crystal & space group & functional & frequency of the highest polar LO mode [cm-1] \\
\hline
monoclinic ZnGe$_{2}$F$_{6}$ & C2/c & r2SCAN and r2SCAN+rVV10 & 630 \\
monoclinic CaLaFeSnO$_{6}$ & Pc & r2SCAN+U and HSE06 & 693 \\
monoclinic Cu$_{2}$MgSiTeSe$_{3}$ & Cm & r²SCAN & 414 \\
monoclinic BaAs$_{2}$O$_{6}$ & C2/c & r²SCAN & 957 \\
tetragonal Ag$_{2}$BeGeO$_{4}$ & I$\bar{4}$ & r²SCAN & 849 \\
orthorhombic Bi$_{2}$GeS$_{4}$ & Pnma & r2SCAN and r2SCAN+rVV10 & 315 \\
rhombohedral Cs$_{2}$CaTa$_{6}$Cl$_{18}$ & R$\bar{3}$ & r²SCAN & 327 \\
Bi12SnO20 & I23 & r²SCAN & 634 \\